First-principles data

Calculations on Cd on Ge's site in rutile GeO2 [P42/mnm] (charge 0, spin 1, about D2h symmetry, nucleus: Ge with 6 O at 1.84 to 1.93 Å, 2.94 Å from the atom with the most spin, mean of 2 alike) with r²SCAN on HSE06 geometries (remark: the isotropic part lacks core polarization) yield an isotropic ⁷³Ge hyperfine coupling a of 6.41 MHz and an axial ⁷³Ge hyperfine coupling b (A∥ = a + 2b) of -0.02 MHz. Calculations on a S dopant on a Si site in zinc-blende GeSi [#216] (an ordered alloy, charge +1, spin 1/2, about Td symmetry, nucleus: Ge with 4 Si at 2.39 to 2.40 Å, 3.93 Å from the atom with the most spin, mean of 12 alike) with PBEsol on HSE06 geometries (remark: the isotropic part lacks core polarization) yield an isotropic ⁷³Ge hyperfine coupling a of -1.59 MHz and an axial ⁷³Ge hyperfine coupling b (A∥ = a + 2b) of -0.09 MHz. With HSE, we obtain for a Ge dopant on a La site next to a Si dopant on a La site in A-lanthanum oxide (charge -1, spin 1/2, about C1 symmetry, nucleus: Ge with 2 O at 1.91 to 1.95 Å, part of the defect and with the most spin) (remark: this charge is never the stable one; the isotropic part lacks core polarization) an isotropic ⁷³Ge hyperfine coupling a of 34.3 MHz and an axial ⁷³Ge hyperfine coupling b (A∥ = a + 2b) of -26.7 MHz. Calculations on a vacancy of Ge next to interstitial H in diamond-cubic Ge [Fd-3m] (at the measured lattice, charge -2, spin 1/2, about Cs symmetry, nucleus: Ge with 3 Ge at 2.47 to 2.54 Å and 1 H at 2.64 Å, with the most spin, mean of 2 alike) with HSE (remark: probably depends on the cell's size; sensitive to the k-mesh; the isotropic part lacks core polarization) yield an isotropic ⁷³Ge hyperfine coupling a of -173 MHz and an axial ⁷³Ge hyperfine coupling b (A∥ = a + 2b) of -6.93 MHz. With r²SCAN on HSE06 geometries, we obtain for a substitutional Ge atom next to Cu in an interstitial position in silicon (charge 0, spin 1/2, about C2v symmetry, nucleus: Ge with 4 Si at 2.39 to 2.44 Å and 1 Cu at 2.79 Å, part of the defect, 2.79 Å from the atom with the most spin) (remark: probably depends on the cell's size; the isotropic part lacks core polarization) an isotropic ⁷³Ge hyperfine coupling a of -17.2 MHz and an axial ⁷³Ge hyperfine coupling b (A∥ = a + 2b) of -0.12 MHz.